Computed values

## K2P7Pd9Zr3 in P-6
r2SCAN+rVV10 results
shear modulus: 60 GPa
Young's modulus: 157 GPa

## Cu4N6Se5Zr6 in R-3m
r²SCAN results
shear modulus: 60 GPa
Young's modulus: 159 GPa

## CoGa2 in Fddd
r2SCAN+rVV10 results
shear modulus: 52 GPa
Young's modulus: 139 GPa

## AlGe2LiN4 in Pc
r²SCAN results
shear modulus: 106 GPa
Young's modulus: 262 GPa

## Au2Se4SnSr in C222_1
r²SCAN results
shear modulus: 8 GPa
Young's modulus: 23 GPa

## Ba5O15W4 in P-3m1
r²SCAN results
shear modulus: 73 GPa
Young's modulus: 186 GPa

## BaCNb2O3 in I4/mmm
r²SCAN results
shear modulus: 90 GPa
Young's modulus: 230 GPa

## AlGeTe in P-3m1
r2SCAN+rVV10 results
shear modulus: 21 GPa
Young's modulus: 52 GPa